First-principles data

r²SCAN run on Y3Au3Ag3AlGa2 [Imm2] finished: mean bond length at the Ga site for 8-fold coordination = 2.999 Å
r²SCAN run on Li3Sc3Ag3AlGa2 [Imm2] finished: mean bond length at the Ga site for 8-fold coordination = 2.784 Å
r²SCAN run on Y2Zr2Ir4AlGa [C222, No. 21] finished: mean bond length at the Ga site for 8-fold coordination = 2.780 Å
GGA-PBEsol run on Ca2Zn4Al3Ga [C222] finished: mean bond length at the Ga site for 8-fold coordination = 2.727 Å
r²SCAN run on La3Y3Zn3AlGa2 [Imm2, No. 44] finished: mean bond length at the Ga site for 8-fold coordination = 3.180 Å